At the PBE0-D3(BJ)//ωB97X-D3(BJ) level, the gas-phase ion-pair formation e⁻ + Si(NEt2)(OMe)2 → Si(OMe)2⁺ + NEt2⁻ + e⁻ (remark: not checked against measurements) shows a thermochemical onset at 0 K of 9.77 eV.
At the r²SCAN-D4//ωB97X-D3(BJ) level, the gas-phase DEA pathway of Co(SiH3)(CO)3 with Co(CO)3⁻ as the ionic fragment and SiH3 as the neutral fragment (remark: not checked against measurements; the double hybrid and the other functionals disagree) shows a thermochemical onset at 0 K of 0.20 eV.
According to r²SCAN-D4//ωB97X-D3(BJ), the gas-phase DEA pathway of Os(OH)4 with Os(OH)3⁻ as the ionic fragment and OH as the neutral fragment (remark: not checked against measurements; a ground state's spin is unsure) has a thermochemical onset at 0 K of 2.29 eV.
According to PBE0-D3(BJ)//ωB97X-D3(BJ), the gas-phase dissociative electron attachment e⁻ + AlBr3(NHMe2) → AlBr2(NHMe2) + Br⁻ (remark: not checked against measurements) has a thermochemical onset at 0 K of 1.25 eV.